4H-SiC
functional: PBE+D3
remark: doubtful: it includes the strain energy of another functional's geometry
formation energy: -0.26 eV per atom
experimental value: formation enthalpy -0.345 eV/atom (4H)

WMo7N8 (Cm, #8), neutral vacancy on the molybdenum sublattice (V_Mo) (site 5 of 5), 32-atom cell, μ_i = μ_i(pure element)
functional: PBEsol
formation energy: 1.25 eV

Sc2AlN3 (C2/m, #12), neutral vacancy on the nitrogen sublattice (V_N) (site 2 of 4), supercell of 24 atoms
functional: PBEsol
mean outward shift of the defect site's first shell of neighbours: 0.062 Å
largest shift of a host atom: 0.096 Å

vacancy-ordered double perovskite Rb2TiCl6 (Fm-3m), (111) surface, 17.7 Å film
functional: WC
theoretical band gap: 2.15 eV